Compound, Method, "dTS(N-Si), breaking bond [angstrom]", Magnitude of the imaginary frequency at the transition state in the rigid-slab approximation [1/cm], Bader charge on the adsorbate in the transition state (net) [e], ZPVE correction to the forward barrier height [eV]
adsorbed SiHN(CH3)2 splitting into adsorbed N(CH3)2 and SiH on tetragonal MoSi2(110) with Mo/Si termination, rev-vdW-DF2, 2.63, 123, -0.56, -0.07